Simulation summary

DFT (PBEsol) run on orthorhombic Re3Co5 (Pmm2), (010) biaxial strain, ε = +1.2% finished: first-shell Re bond distance (max.) = 2.820 angstrom, ε⊥ (normal to the (010) plane) = -0.843 %
DFT (PBE) run on Re3B (Cmcm) finished: first-shell Re bond distance (max.) = 2.247 angstrom
PBE+D3(BJ) run on monoclinic ReWS4 (Pm), -1.5% uniaxial strain parallel to [100] finished: first-shell Re bond distance (max.) = 2.407 angstrom, mean lateral strain ε_lat = 0.353 %
PBE+D3(BJ) run on orthorhombic W2MoReS8 (Pmm2), +1.5% uniaxial strain parallel to [100] finished: first-shell Re bond distance (max.) = 2.406 angstrom, mean lateral strain ε_lat = -0.325 %
DFT (PBEsol) run on orthorhombic TaVRe (Imma), +1% uniaxial strain parallel to [001] finished: first-shell Re bond distance (max.) = 2.564 angstrom, mean lateral strain ε_lat = -0.383 %
PBE+D3(BJ) run on triclinic Re3S4Cl (P-1), (001) biaxial strain, ε = +1.5% finished: first-shell Re bond distance (max.) = 2.646 angstrom, ε⊥ (normal to the (001) plane) = -1.247 %
DFT (PBEsol) run on monoclinic Zr2NbV2Re (C2/m), (010) biaxial strain, ε = -3% finished: first-shell Re bond distance (max.) = 2.566 angstrom, ε⊥ (normal to the (010) plane) = 3.544 %